Computed values

Compound  Symmetry  Theory  Remark  Heat of formation [eV atom⁻¹]
Pb3Sn3Se2S4  P1  revTPSS  doubtful: it includes the strain energy of another functional's geometry  -0.46
tetragonal InGa<sub>2</sub>AsBi<sub>2</sub>  I-4m2  PET-MAD-S 1.6 (machine-learned potential)  -  -0.11
monoclinic NaLi<sub>2</sub>TaSSe<sub>3</sub>  Cm  DFT (PBEsol)  -  -1.00
orthorhombic magnesium yttrium nitride MgY<sub>3</sub>N  Pmmm  DFT-LDA  -  -0.88